BaSrMg₄Sb₄ (barium strontium magnesium antimonide) (space group P3̄m1, #164), with the lattice vectors of BaSrMg₄Bi₄; PET-MAD-S 1.6 (machine-learned potential) (remark: without LO-TO splitting); top optical phonon: 250 cm-1